Simulation summary

Formula, Space group, System, Functional, Result
Y3AuGa3Ge2, P-62m, 197Au Mössbauer spectrum, r2SCAN meta-GGA, gold quadrupole splitting Δ -0.88 mm/s; principal component of the electric field gradient at the gold site -8.31 ×10²¹ V/m²; quadrupole asymmetry parameter for gold 0.00
IrPdSb₆, "C2/m, No. 12", 193Ir Mössbauer spectroscopy, r²SCAN+rVV10, iridium quadrupole splitting Δ -0.55 mm/s; principal component of the electric field gradient at the iridium site -3.12 ×10²¹ V/m²; quadrupole asymmetry parameter for iridium 0.96
AuGe₂Zr₂, "P4/mbm, No. 127", 197Au Mössbauer spectroscopy, r2SCAN meta-GGA, gold quadrupole splitting Δ -0.88 mm/s; principal component of the electric field gradient at the gold site -8.29 ×10²¹ V/m²; quadrupole asymmetry parameter for gold 0.00
AuIn5, C2/m, 197Au Mössbauer spectrum, r2SCAN meta-GGA, gold quadrupole splitting Δ -0.70 mm/s; principal component of the electric field gradient at the gold site -6.51 ×10²¹ V/m²; quadrupole asymmetry parameter for gold 0.33
AuCoLa₂, "Amm2, No. 38", 197Au Mössbauer spectroscopy, r2SCAN meta-GGA, gold quadrupole splitting Δ 1.90 mm/s; principal component of the electric field gradient at the gold site 15.6 ×10²¹ V/m²; quadrupole asymmetry parameter for gold 0.97
Sc11Ir4Sn9, Cmmm, 193Ir Mössbauer spectrum, r2SCAN meta-GGA, iridium quadrupole splitting Δ 3.96 mm/s; principal component of the electric field gradient at the iridium site 24.7 ×10²¹ V/m²; quadrupole asymmetry parameter for iridium 0.50
AuCsTl, "P2₁/c, No. 14", 197Au Mössbauer spectroscopy, r2SCAN meta-GGA, gold quadrupole splitting Δ -2.04 mm/s; principal component of the electric field gradient at the gold site -17.2 ×10²¹ V/m²; quadrupole asymmetry parameter for gold 0.86
MoPd9Au2, P4/mmm, 197Au Mössbauer spectrum, r2SCAN meta-GGA, gold quadrupole splitting Δ 0.30 mm/s; principal component of the electric field gradient at the gold site 2.86 ×10²¹ V/m²; quadrupole asymmetry parameter for gold 0.00